Simulation summary

With r2SCAN, we obtain for Th$_2$N$_2$Te (space group P4$_2$/nmc) a formation energy of -1.9 eV per atom.
With r2SCAN, we obtain for Mg3Pt5B (space group P-62m) a formation energy of -0.7 eV per atom.
Calculations on MgS (space group R3m) with r2SCAN yield a formation energy of -1.7 eV per atom. Measurements on MgS (Fm-3m) find a formation enthalpy of -346 kJ/mol (298.15 K).
Calculations on L12 VRh$_3$ with r2SCAN yield a formation energy of -0.4 eV per atom.
Calculations on cubic barium iridium niobium oxide (Ba2IrNbO6) (space group Fm-3m, no. 225) with HSE06 yield a formation energy of -2.5 eV per atom.
Calculations on Hf$_5$BSb$_3$ (space group P6$_3$/mcm) with r2SCAN yield a formation energy of -0.7 eV per atom.
With r2SCAN, we obtain for TaVO$_5$ (space group Pnma) a formation energy of -2.8 eV per atom.
Calculations on Ag3Zn4F12 (space group Im-3) with r2SCAN yield a formation energy of -2.1 eV per atom.
Calculations on La$_2$Mo$_6$S$_9$ (space group P-1) with r2SCAN yield a formation energy of -1.3 eV per atom.
With r2SCAN+rVV10, we obtain for Li$_6$AlTa$_{24}$Se$_{49}$ (space group Cm) a formation energy of -1.0 eV per atom.
With HSE06, we obtain for zinc-blende GaSb (space group F-43m) a formation energy of -0.3 eV per atom. Measurements on it find a formation enthalpy of -43.9 kJ/mol (zincblende, 300 K).
Calculations on Nb$_6$Sn$_3$C$_4$ (space group P-31m) with r2SCAN+rVV10 yield a formation energy of -0.5 eV per atom.